Computed values

1. RhCl(CO) + N2H4 → Rh(NH2)2Cl(CO) (gas phase, oxidative addition): ωB97M-V//ωB97X-D3(BJ) (remark: this method missed its lab check on activation energies; spin-contaminated; a far lower saddle may exist) activation enthalpy at 298 K relative to the separated reactants on the singlet surface 82.9 kJ mol⁻¹
2. the gas-phase reaction Sb(OEt)3 + H2O → Sb(OH)(OEt)2 + EtOH: PBE0-D3(BJ) (remark: not checked against measurements; the barrier from the reactants' complex may be much higher) single-step enthalpy barrier at 298 K from separated reactants 33.0 kJ mol⁻¹, activation entropy at 298 K and 1 bar for a single step, relative to separated reactants -167 J/(mol K)